Formula, Symmetry, System, Method, Result
WZrGe, Ima2, -, MS2, density of states within about 0.2 eV of the Fermi level 0.523 states/eV per atom
Sn2Cu3Pd3, R-3m, on the lattice of Co3Cu3Sn2, GGA-PBEsol, density of states within about 0.2 eV of the Fermi level 0.274 states/eV per atom
MoTi2CN2, P3m1, -, GGA-PBE, density of states within about 0.2 eV of the Fermi level 0.455 states/eV per atom
Mn3Ir, P63/mmc, +0.8% biaxial strain in the (11-20) plane, GGA-PBEsol, "density of states within about 0.2 eV of the Fermi level 1.089 states/eV per atom; energy relative to the unstrained cell 2.765 meV/atom; mean in-plane stress, positive in tension 4.903 GPa"
Ni2SiAl, P4/mmm, on the lattice of Ni2GaAl, LDA (VWN), density of states within about 0.2 eV of the Fermi level 0.293 states/eV per atom; mean Fermi velocity 7.710 10⁵ m/s; largest spin moment on one atom 0.000 μB
InVCSn, P3m1, at 2 GPa, r²SCAN, density of states within about 0.2 eV of the Fermi level 0.526 states/eV per atom; mean Fermi velocity 4.023 10⁵ m/s; spin polarisation near the Fermi level 28.58 %; largest spin moment on one atom 1.640 μB
ordered Hf0.5Ti0.5N, P4/mmm, +1.5% biaxial strain in the (001) plane, GGA-PBE, density of states within about 0.2 eV of the Fermi level 0.413 states/eV per atom; mean Fermi velocity 7.314 10⁵ m/s
TaTi3Si3Ge, Pm, -, GGA-PBEsol, density of states within about 0.2 eV of the Fermi level 0.595 states/eV per atom
PbZn2P2, P-4m2, -, DFT-LDA, density of states within about 0.2 eV of the Fermi level 0.467 states/eV per atom
Sn2Ag3Au3, Pmm2, at 5 GPa, DFT-LDA, density of states within about 0.2 eV of the Fermi level 0.304 states/eV per atom
ordered TiS1.5Te0.5, P3m1, -, GGA-PBE, density of states within about 0.2 eV of the Fermi level 0.623 states/eV per atom
PtMoTi2, Fm-3m, -, GGA-PBE, density of states within about 0.2 eV of the Fermi level 0.380 states/eV per atom; mean Fermi velocity 3.439 10⁵ m/s; shear modulus (Hill average) 88.93 GPa; Young's modulus (Hill average) 231.4 GPa; elastic constant C11 345.5 GPa; elastic constant C12 118.2 GPa